Calculated properties

When FeCo3Ga2 (P4/mmm, no. 123) is calculated with DFT (LDA), the average DOS within approximately ±0.4 eV of the Fermi level is 0.655 states/eV per atom, the spin polarisation in the vicinity of the Fermi level is -22.80 % and the maximum site-projected spin moment is 2.740 μB.

When a V_Sn⁰ center (site 3 of 4) in SrY2Sn9 (P4/mmm, no. 123) (calculated in a cell of 24 atoms) is calculated with BEEF-vdW, the average DOS within approximately ±0.4 eV of the Fermi level is 0.512 states/eV per atom.

When Zr3Al2 (P42/mnm, no. 136) is calculated with rMS-RPBEl, the average DOS within approximately ±0.4 eV of the Fermi level is 0.997 states/eV per atom.

When a sheet of TaS2 is calculated with DFT (LDA), the average DOS within approximately ±0.4 eV of the Fermi level is 0.460 states/eV per atom.

When HfPd5In4 (P4/mmm, no. 123) is calculated with DFT-PBEsol, the average DOS within approximately ±0.4 eV of the Fermi level is 0.385 states/eV per atom.

We ran DFT-HSE06 on a V_B⁰ center in Pd6Ag2B (Fm-3m, no. 225) (calculated in a cell of 36 atoms) (remark: doubtful) and found that its average DOS within approximately ±0.4 eV of the Fermi level is 0.386 states/eV per atom.

When ScZn2 (P-62m, no. 189) is calculated with HISS, the average DOS within approximately ±0.4 eV of the Fermi level is 0.346 states/eV per atom.

When a Mg_Ag center (12-fold site) in LaAg8Zn4 (I4/mmm, no. 139) (6.25% Mg-doped) is calculated with r2SCAN+rVV10+SOC, the average DOS within approximately ±0.4 eV of the Fermi level is 0.386 states/eV per atom.

We ran r2SCAN+SOC on a H_i⁰ center in Y8SbAs3Te4 (R-3m, no. 166) (calculated in a cell of 32 atoms) and found that its average DOS within approximately ±0.4 eV of the Fermi level is 0.344 states/eV per atom.

We ran r2SCAN+D3(BJ)-ATM on Sc4As3Se (Cmmm, no. 65) and found that its average DOS within approximately ±0.4 eV of the Fermi level is 0.257 states/eV per atom.

When an O_i⁰ center in TaPt2S3Se3 (P3m1, no. 156) (calculated in a cell of 36 atoms) is calculated with rVV10, the average DOS within approximately ±0.4 eV of the Fermi level is 0.210 states/eV per atom.

When a Ti_Cr center (site 2 of 2) in chrome carbide (Cmcm, no. 63) (site fraction 1/18) is calculated with DFT-PBEsol, the average DOS within approximately ±0.4 eV of the Fermi level is 0.738 states/eV per atom.

We ran DFT-r2SCAN on As substituting for Co in CoSn2 (I4/mcm) (1 in 8) and found that its average DOS within approximately ±0.4 eV of the Fermi level is 0.537 states/eV per atom.

When cubic Laves phase LaFe2 is calculated with DFT-PBEsol, the average DOS within approximately ±0.4 eV of the Fermi level is 1.119 states/eV per atom, the spin polarisation in the vicinity of the Fermi level is -45.33 % and the maximum site-projected spin moment is 1.919 μB.

We ran r2SCAN+D3(BJ)-ATM on a Na_Al center in Pt2CuAl (P4/mmm, no. 123) (site fraction 1/8) and found that its average DOS within approximately ±0.4 eV of the Fermi level is 0.241 states/eV per atom.

We ran DFT-r2SCAN on Ba substituting for Gd (site 2 of 3) in Gd3SbO3 (C2/m) (8.33% Ba) (remark: not the ground state) and found that its average DOS within approximately ±0.4 eV of the Fermi level is 0.066 states/eV per atom, its spin polarisation in the vicinity of the Fermi level is -4.85 % and its maximum site-projected spin moment is 6.925 μB.

We ran MVS on LaPtSn2 (P21/m, no. 11) and found that its average DOS within approximately ±0.4 eV of the Fermi level is 0.351 states/eV per atom.

We ran DFT (LDA) on a S_Se center (site 2 of 4) in Mo3VSe8 (Pmm2, no. 25) (12.5% S-doped) and found that its average DOS within approximately ±0.4 eV of the Fermi level is 0.333 states/eV per atom.

We ran DFT-r2SCAN on a neutral Ni-on-Fe antisite in FeCo2PdNi4 (P-4m2) (32-atom cell) and found that its average DOS within approximately ±0.4 eV of the Fermi level is 0.858 states/eV per atom, its spin polarisation in the vicinity of the Fermi level is -67.96 %, its cell spin magnetic moment is 37.82 μB and its maximum site-projected spin moment is 3.065 μB.

We ran vdW-DF-C09 on a neutral Au vacancy in Ti5VAu2 (P-4m2) (32-atom cell) and found that its average DOS within approximately ±0.4 eV of the Fermi level is 1.121 states/eV per atom, its spin polarisation in the vicinity of the Fermi level is -0.52 %, its cell spin magnetic moment is 1.107 μB and its maximum site-projected spin moment is 0.778 μB.

We ran DFT-r2SCAN on Ta4CdC2As (Amm2, no. 38) and found that its average DOS within approximately ±0.4 eV of the Fermi level is 0.321 states/eV per atom.

When a Cd_Pt center in L10 NiPt (P4/mmm, no. 123) (6.25% Cd-doped) is calculated with vdW-DF-cx, the average DOS within approximately ±0.4 eV of the Fermi level is 1.542 states/eV per atom.

We ran DFT-r2SCAN on a Ti_Ge⁰ center in Ti3Ta2Ge3 (P63/mcm, no. 193) (calculated in a cell of 32 atoms) and found that its average DOS within approximately ±0.4 eV of the Fermi level is 0.665 states/eV per atom.

When a Pb_Sn center in HfRh6Sn (P4/mmm, no. 123) (site fraction 1/4) is calculated with r2SCAN+SOC, the average DOS within approximately ±0.4 eV of the Fermi level is 0.846 states/eV per atom.